Simulation summary

Formula, Symmetry, Theory, Result
RbK3Zn2Se4, #8, MACE-MPA-0+D3(BJ) (machine-learned potential), bulk modulus K 26 GPa
germanium dioxide (GeO2), #14, PET-OMat-S+D3(BJ) (machine-learned potential), wavenumber of the lowest-lying optical phonon at the Brillouin zone centre (negative if imaginary) 34.25 1/cm